With GFN1-xTB (tight binding), we obtain for rhombohedral MoS$_2$ (at 0.5 GPa) (remark: doubtful: it relaxed to a cell whose proportions differ from the given one's by over 8%) a computed band gap of 1.07 eV. Calculations on monoclinic CrTiCN [Cm] with WC yield a computed band gap of 0.00 eV.